DFT results

With r²SCAN, we obtain for AlZn2Ba2 (C2/m, monoclinic) a formation energy of -0.20 eV/atom.
Calculations on Sr2SnO4 (Fddd) with r²SCAN yield a formation energy of -2.56 eV/atom.
Calculations on PtSn4S5Se5 (Cm, monoclinic) with rev-vdW-DF2 yield a formation energy of -0.43 eV/atom.
Calculations on ordered Ba0.25Sr0.75O2 (Fmmm, orthorhombic) with SevenNet-l3i5 (machine-learned potential) yield a formation energy of -1.87 eV/atom.
With r²SCAN, we obtain for CrGeO4 (I41md) a formation energy of -1.98 eV/atom.
With PET-OMAD-S (machine-learned potential), we obtain for Al2GaN2P (Cm, monoclinic) a formation energy of -0.68 eV/atom.
Calculations on LaCoPdSb2 (P4/nmm) with SCAN+rVV10 (remark: doubtful: it includes the strain energy of another functional's geometry) yield a formation energy of -0.83 eV/atom.
Calculations on ordered Cu2Zn0.5Cd0.5PbTe4 (Amm2, orthorhombic) with r²SCAN (remark: doubtful: it includes the strain energy of another functional's geometry) yield a formation energy of -0.24 eV/atom.
With DFT-LDA, we obtain for Ta3Ni2 (I4/mmm) (remark: doubtful: it includes the strain energy of another functional's geometry) a formation energy of -0.16 eV/atom.
Calculations on Ga2SnTe (I-42d) with HSE yield a formation energy of -0.20 eV/atom.
With MACE-MPA-0 (machine-learned potential), we obtain for TiNa2TeO6 (R-3, rhombohedral) a formation energy of -2.06 eV/atom.
With BEEF-vdW, we obtain for In2Pd9Ta (I4/mmm, tetragonal) (remark: doubtful: it includes the strain energy of another functional's geometry) a formation energy of -0.44 eV/atom.